First-principles data

We ran DFT-HSE06 on Ag on Ge's site in diamond-cubic Ge (Fd-3m) (at the measured lattice, charge -2, spin 1/2, about Cs symmetry, nucleus: Ge with 4 Ge at 2.45 to 2.46 Å, 4.01 Å from the atom with the most spin, mean of 2 alike) (remark: probably depends on the cell's size; sensitive to the k-mesh; the isotropic part lacks core polarization) and found that its isotropic ⁷³Ge hyperfine coupling a is -10.0 MHz and its axial ⁷³Ge hyperfine coupling b (A∥ = a + 2b) is -2.00 MHz.